We ran r2SCAN on HSE06 geometries on Os on Ga's site in wurtzite GaN in P63mc (charge +2, spin 1/2, about Cs symmetry, nucleus: Ga with 4 N at 1.93 to 2.03 Å, 3.27 Å from the atom with the most spin, mean of 2 alike) (remark: the isotropic part lacks core polarization; in a test radical the isotropic part was over 25% off the all-electron value) and found that its Fermi contact term for ⁶⁹Ga is 23.0 MHz and its dipolar hyperfine coupling T(⁶⁹Ga) (A∥ = A_iso + 2T) is 4.87 MHz.